First-principles data

## amorphous HfO2 film surface with an areal OH density of 6.7/nm², tricarbonyl(trimethylenemethane)ruthenium adsorbed on a full inhibitor layer of bis(dimethylamino)dimethylsilane (bound by SiMe2(NMe2)2 + H* → SiC4H12N* + C2H7N; 1.7 per nm²), less one molecule per cell,, surface cell area 1.19 nm²
rev-vdW-DF2//r2SCAN+rVV10 results
remark: not checked against measurements; one patch of a glass that a learned potential made
molecular adsorption energy (negative if bound): -0.75 eV

## monoclinic Ga2O3, Ga-site vacancy (V_Ga), charge -1, spin 1, on the Ga site with 4 O at a mean 1.84 Å, about C2h symmetry, nucleus: Ga with 4 O at 1.82 to 1.88 Å, 3.24 Å from the atom with the most spin, mean of 4 alike
hybrid DFT (HSE06) results
remark: the isotropic part lacks core polarization
isotropic ⁶⁹Ga hyperfine coupling a: -1.53 MHz
axial ⁶⁹Ga hyperfine coupling b (A∥ = a + 2b): 0.20 MHz

## single HF molecule on freestanding monolayer h-BN with a pore formed by removing one N atom and its three neighbors and replacing the 6 edge atoms with O
rev-vdW-DF2 on r2SCAN+rVV10 geometries results
remark: r2SCAN+rVV10 missed its lab check on the few such cases measured
adsorption energy (in its physisorption well, negative if bound): -0.410 eV

## amorphous Si44N62H26 (a model of SiN:H at 20 at.% H concentration), reaction Si-H + H2O → Si-OH + H2 of one molecule with one Si-H bond, one 1.48 Å bond sampled as typical, leaving H initially bonded to 1 Si, attacked Si lying 1.48 Å from its H neighbour and 1.73, 1.74 and 1.81 Å from its three N neighbours
transition-state theory on r2SCAN+rVV10 results
remark: not checked against measurements; the glass is a bond-switching model; no tunnelling or back reaction
log10 of the prefactor in s⁻¹ (including the zero-point term, 25 °C): 13.9
log10 of the rate constant in s⁻¹ (once the molecule is beside the bond, 400 °C): -4.3
log10 of the rate per bond in s⁻¹ (in equilibrium with the gas at 1 bar, 400 °C): -7.5
log10 of the prefactor in s⁻¹ (including the zero-point term, 400 °C): 13.2
log10 of the rate constant in s⁻¹ (once the molecule is beside the bond, 900 °C): 3.0
log10 of the rate per bond in s⁻¹ (in equilibrium with the gas at 1 bar, 900 °C): -2.1

## H-covered Si(001)-2×1, strained by +3.0% in its plane, reaction Si3H8(g) + H* → SiH3* + Si2H6(g) (exchange with a surface group; the molecule's Si atom gives one of its own H atoms to the leaving group, and takes the surface's) at a surface Si atom, 2.51 nm² cell
transition-state theory on rev-vdW-DF2//r2SCAN+rVV10 results
remark: not checked against measurements
log10 of the rate constant of crossing the barrier in s⁻¹ (from the adsorbed state, 800 °C): 4.5
log10 of the rate constant of crossing the barrier in s⁻¹ (from the adsorbed state, 1000 °C): 5.7

## amorphous Si3N4 with surface densities of 4.3 NH2 and 4.3 NH per nm², reaction [C11H19O2]* + Hf(NMe2)4 → NMe2* + [C11H19O2]Hf(NMe2)3 (Hf(NMe2)4 = tetrakis(dimethylamido)hafnium) at a full inhibitor layer of 2,2,6,6-tetramethyl-3,5-heptanedione (enol) (bound by Hthd + NH2* → C11H19O2* + NH3; 1.7 per nm²), less one molecule per cell,, surface cell area 1.16 nm²
HSE06-D3(BJ)//r2SCAN+rVV10 results
remark: not checked against measurements; from a constrained structure, not a true saddle; its edge-sharing tetrahedra may be unusually reactive; one patch of a glass that a learned potential made; other bonds change too; the reference layer relaxed to a lower form; the slab has a lower form
transition-state energy (relative to the separated reactants): 4.37 eV
activation barrier (from the adsorbed state): 5.51 eV

## zinc-blende ZnSe [F-43m], B interstitial (B_i)
DFT (r2SCAN) results
remark: the spin is unsure; a lower state may be missing
unpaired electrons (charge +3): 0.0
unpaired electrons (charge +1): 0.0
unpaired electrons (charge 0): 1
unpaired electrons (charge -1): 0.0
local moment on the B atom (charge 0, in its PAW sphere): 0.17 μB

## reaction Co(Me-amd)* → Co(CH3NC(CH3)NCH2)* + H* on Co/Si-terminated CoSi(100), Me-amd: N,N'-dimethylacetamidinate
rev-vdW-DF2 results
remark: the barrier may be too low, as DFT didn't follow the whole path
C-H distance in the transition state (breaking bond): 1.48 Å
magnitude of the transition state's imaginary frequency (rigid slab): 773 cm-1
net Bader charge on the adsorbate in the transition state: -0.86 e
zero-point correction to the forward barrier: -0.13 eV

## Li and Si co-doped wurtzite GaN (12.5% and 25% of cation sites, respectively), zero external stress, random alloy modelled by one Ga30Si12Li6N48 SQS, no domain walls
DFT (LDA) results
remark: not checked against measurements
piezoelectric constant e33: 0.86 C/m²
piezoelectric constant e31: -0.42 C/m²
piezoelectric constant e15: -0.28 C/m²
piezoelectric constant e31,f of a clamped film: -0.63 C/m²

## amorphous InGaZnO4 quenched at 270 K/ps, O atom (bonded to 2 In and 2 Zn; 3.39 Å from the defect) at interstitial H (charge +1; as a hydroxyl; nearest metals In at 2.5 Å, Zn at 2.5 Å, Zn at 2.7 Å, Zn at 2.7 Å and In at 2.7 Å)
LAK on r2SCAN geometries results
remark: such values missed their lab check; a learned potential made the glass
quadrupole coupling C_Q of ¹⁷O: -2.18 MHz

## gaseous InCl3(PH3), name: trichloro(phosphine)indium
ωB97X-D3(BJ) results
In-Cl distance (center to ligand): 2.319 Å
In-P distance: 2.645 Å
Cl-In-Cl angle: 118 degrees
Cl-In-P angle: 99 degrees

## clean (100) surface of TiN, C atom (bonded to 3 H and In; one of 3 alike) of intact adsorbed InMe3, coverage 0.86 × 10¹⁴ cm⁻²
r2SCAN on r2SCAN+rVV10 geometries results
remark: the hole is probably overscreened in this small cell
Bader charge of C (with the core hole, counting its charge): -1.26 e
adsorbate's gain of Bader electrons with the core hole (which overstates the charge transfer): 0.48

## a-In–Ga–Zn–O with cation ratio In:Ga:Zn = 1:3:2, O atom (bonded to 1 In, 2 Ga and 1 Zn at 1.87 to 2.39 Å), quenched sample no. 7, free of defects
DFT (r2SCAN) results
remark: such values missed their lab check; a learned potential made the glass
quadrupole coupling C_Q of ¹⁷O: 2.97 MHz
field-gradient asymmetry η: 0.71

## In5 cluster on Ta(110), adsorbed without reacting with the surface
DFT (PBEsol) results
remark: the same calculation in r2SCAN+rVV10 missed its lab check
energy of the heaped or upright form less the flat-lying form: 0.69 eV

## Co(0001) (clean surface), reaction [C5H14NSi]* + Hf(NMe2)4 → NMe2* + [C5H14NSi]Hf(NMe2)3* (Hf(NMe2)4 = tetrakis(dimethylamido)hafnium) at a full inhibitor layer of (dimethylamino)trimethylsilane (bound by SiMe3(NMe2) → SiC5H14N* + ½ H2; 2.0 per nm²), 1.47 nm² periodic slab, gas held at 10 Pa
transition-state theory on rev-vdW-DF2//r2SCAN+rVV10 results
remark: not checked against measurements; a structure isn't fully relaxed; from a constrained structure, not a true saddle; the final products' energy is unknown; with estimated vibrations
log10 of the net rate per site in s⁻¹, ignoring competing reactions (150 °C): -26.3
log10 of the net rate per site in s⁻¹, ignoring competing reactions (250 °C): -22.3
log10 of the net rate per site in s⁻¹, ignoring competing reactions (350 °C): -19.6

## aluminum in place of an titanium atom in amorphous Ti42C17N41, avg. over sites
RPBE on r2SCAN geometries results
remark: not checked against measurements; a learned potential made the glass
substitution energy (against bulk Al and bulk Ti): 1.56 eV

## Ru(0001) (clean surface), reaction Hf(NMe2)4 → Hf(NMe2)3* + NMe2* (Hf(NMe2)4 = tetrakis(dimethylamido)hafnium) at a full inhibitor layer of ethanethiol (bound by EtSH → C2H5S* + ½ H2; 6.3 per nm²), less one molecule per cell,, 1.57 nm² periodic slab, gas held at 10 Pa
transition-state theory on r2SCAN+rVV10 results
remark: not checked against measurements; a structure isn't fully relaxed; from a constrained structure, not a true saddle; the inhibitors move aside, over an unknown barrier; with estimated vibrations
log10 of the prefactor of the reaction from the adsorbed state in s⁻¹ (250 °C): 8.6
log10 of the rate constant of the reaction from the adsorbed state in s⁻¹ (250 °C): -22.7

## an interstitial N2 molecule in amorphous Ga-Zn oxide (Ga:Zn = 5:1), at a site beside a void where it rests at charge 0 as an N2 molecule, with N bonded to no metal, and N bonded to no metal, Fermi level at the conduction band minimum, against N2 gas
hybrid DFT (HSE06) results
remark: a learned potential made the glass; not checked against measurements; without dispersion; one site in one model
formation energy (charge 0): 1.27 eV

## hydroxylated (0001) surface of wurtzite-type ZnO, bearing 5.6 bridging OH groups per square nanometre, reaction O-ZnEt* → O-ZnH* + CH2=CH2 (β-hydride elimination; following O-H* + ZnEt2 → O-ZnEt* + C2H6; the grafted Zn is bonded to one O and one OH of the surface), 1.08 nm² supercell
RPBE//r2SCAN+rVV10 results
remark: not checked against measurements; the polar slab has an unscreened field
activation barrier: 1.77 eV
reverse barrier (from the adsorbed products): 0.72 eV

## a-In–Ga–Zn–O with cation ratio In:Ga:Zn = 2:3:1, O atom (neighbours Ga at 1.83 Å (which has 5 O), Ga at 1.93 Å (5 O), In at 2.15 Å (5 O); 1.93 Å from the defect) at an O vacancy holding one H (charge -1; as H on metal; the missing O was bonded to 1 In and 2 Ga; nearest metals Ga at 1.6 Å, Ga at 2.2 Å, In at 2.5 Å, Ga at 2.7 Å and Ga at 3.5 Å)
LAK on r2SCAN geometries results
remark: such values missed their lab check; a learned potential made the glass; it may ionize in a larger cell; metals trap two of the electrons, and in HSE06 such forms are almost never as stable as charge +1
quadrupole coupling C_Q of ¹⁷O: 4.90 MHz
field-gradient asymmetry η: 0.59

## 180° polarization domain wall on (10-10) in wurtzite-structure CuI, zigzag inversion domain wall, IDB* model
r2SCAN+rVV10 results
remark: not checked against measurements; small changes of the gap are unreliable
computed band gap (of a single domain, on the supercell's k-mesh): 1.73 eV
computed band gap (with the walls, on the supercell's k-mesh): 1.71 eV
valence band edge relative to a single domain's: -0.06 eV
conduction band edge relative to a single domain's: -0.08 eV

## the reaction Ti(CH3)Cl* → Ti(CH3)* + Cl* on Al-terminated Al3Ti(110)
RPBE//rev-vdW-DF2 results
remark: the program warned about an electronic state
activation barrier from the adsorbed reactant: 1.01 eV

## amorphous Ta2O5 film surface with an areal OH density of 4.7/nm², reaction O-H* + MoO2Cl2 → O-MoOCl2(OH)* at a full inhibitor layer of acetic acid (bound by AcOH + OH* → C2H3O2* + H2O; 3.9 per nm²), less one molecule per cell,, surface cell area 1.27 nm²
r2SCAN+rVV10 results
remark: not checked against measurements; from a constrained structure, not a true saddle; one patch of a glass that a learned potential made; the slab has a lower form
transition-state energy (relative to the separated reactants): -0.26 eV
activation barrier (from the adsorbed state): 1.57 eV
shift of the transition-state energy by the inhibitor (inhibited less uninhibited surface, each at its best site): 1.39 eV

## HF-mediated Si–N bond cleavage in the Si(NH2)2(OH)-N(SiH3)2 cluster model of SiN_x in water, 3 additional explicit H₂O, etchant at 1 mol L⁻¹, associative reaction path
LC-ωPBE-D3(BJ)/SMD//B3LYP-D4 results
remark: this method missed its lab check; probably overstates the barrier, as another protonated group would leave first; another path, with a much lower barrier, may be taken instead; ωB97M-V's Si-N barriers are far below those from measured etch rates
Gibbs energy barrier at 25 °C (largest rise from the reactants or any minimum reached first): 71.5 kJ/mol
log10 of the Eyring rate per bond in s⁻¹ (25 °C, 1 mol/L of etchant): 0.3